Mo2Ni [P-3m1] (on the lattice of Ru2Ni) was studied in WC, where its calculated E_gap equals 0.00 eV.
Ni2In-type Rb2S was studied in PW91, where its calculated E_gap equals 2.16 eV.
Within DFT-HSE06, Ca2ScVO6 [I4/m] (+2% biaxial strain in the (001) plane) is found to have a calculated E_gap of 2.83 eV.
Within DFT-PBE, rhombohedral ordered ZnSe0.25Te0.75 [R3m] (-1.5% uniaxial strain along [0001]) is found to have a calculated E_gap of 0.66 eV.